{"formula": "RaRuO3", "sg": "Pm-3m", "xc": "r²SCAN", "enthalpy of formation [eV per atom]": -1.90}
{"formula": "NiFe10O16", "sg": "C2221", "xc": "r²SCAN linear response", "Curie-Weiss temperature from linear response [K]": -1314, "mean-field Curie temperature from linear-response theory [K]": 1287, "linear-response spin-wave stiffness constant [meV Å²]": 1043}
{"formula": "Mg2Cr5C3", "sg": "R-3m", "xc": "r²SCAN", "calculated density [g/cm^3]": 4.59, "energy above the convex hull of competing phases [meV atom⁻¹]": 124, "E_coh per atom [eV per atom]": 4.25, "N(E_F) [per eV per atom]": 0.34}
{"formula": "Be3Al2C3", "sg": "P3m1", "xc": "HSE06", "computed E_g [eV]": 1.56}
{"formula": "RuO4", "sg": "C2/c", "case": "spin polarisation off", "xc": "r²SCAN", "enthalpy of formation [eV per atom]": -0.68, "measured": "RuO4 (monoclinic, C2/c): formation enthalpy -240 kJ/mol (298 K)"}
{"formula": "ordered Mg0.2Zn0.8Te", "sg": "R3m", "case": "light: 520, lifetime: 1, gap: HSE06, bands: semilocal", "xc": "a photovoltaic cell's simulation (drift-diffusion, with HSE06's gap and AMSET on r²SCAN's bands)", "η_PV (520 nm laser illumination) [%]": 60.4, "open-circuit voltage (V_OC) at a laser wavelength of 520 nm [V]": 1.74, "short-circuit current per unit incident power under 520 nm laser illumination [mA/W]": 406, "PV cell fill factor under monochromatic laser light at 520 nm [%]": 86}
{"formula": "Cs3(AsF6)F", "sg": "P4/mbm", "xc": "r²SCAN+rVV10", "atomic volume [Å³ per atom]": 19.8}
{"formula": "NiCo3F12", "sg": "C2/c", "xc": "r²SCAN+U", "magnetic moment per atom [μB per atom]": 0.00}
{"formula": "MgAl3GeN5", "sg": "Pm", "xc": "r²SCAN", "calculated density [g/cm^3]": 3.77, "energy above the convex hull of competing phases [meV atom⁻¹]": 11, "E_coh per atom [eV per atom]": 5.29}
{"formula": "Sc2NbO5", "sg": "Pbcn", "xc": "r²SCAN", "atomic volume [Å³ per atom]": 13.0}
{"formula": "Ag3SbO3", "sg": "Cmc21", "xc": "r²SCAN+rVV10", "calculated density [g/cm^3]": 7.79, "energy above the convex hull of competing phases [meV atom⁻¹]": 19, "E_coh per atom [eV per atom]": 3.81, "N(E_F) [per eV per atom]": 0.08}
{"formula": "Mn2NbAl", "sg": "Fm-3m", "xc": "PBEsol", "atomic volume [Å³ per atom]": 13.0}